GGA-PBE predicts that SiSn [P-6m2] has a volume of 28 Å³ per atom. GGA-PBEsol gives Zr3HfS8 [Amm2] an electron effective mass of 0.16 electron masses. LDA predicts that Sn2InAg [P-6m2] (remark: doubtful) has a density of states within about 0.2 eV of the Fermi level of 0.418 states/eV per atom. r²SCAN gives CrCo3Tl2Se4 [P-4m2] a density of states within about 0.2 eV of the Fermi level of 0.803 states/eV per atom, a spin polarisation near the Fermi level of 18.28 % and a largest spin moment on one atom of 3.008 μB.